Calculations on tetragonal Ce2Ga10Ni [I4/mmm] with DFT (r2SCAN) yield a volume of 19 Å3/atom. With DFT (r2SCAN), we obtain for the (1 0 2) surface plane of orthorhombic Ba2CoO4 [Pnma] an E_surf of 0.7 J/m². Calculations on orthorhombic holmium manganite [Pnma] with r2SCAN+rVV10 yield an electron DOS mass of 2.94 m₀, a hole density-of-states effective mass of 4.01 m₀, a smallest splitting between the lowest and next conduction bands near the conduction band minimum of 0.41 eV, a m*_e along the lightest axis of 0.60 m₀, a m*_e along the heaviest axis of 7.10 m₀ and an energy of the lowest opposite-spin conduction state above the conduction band minimum of 0.00 eV. Calculations on monoclinic silver indium molybdate [C2] with hybrid DFT (HSE06) yield a volume of 13 Å3/atom.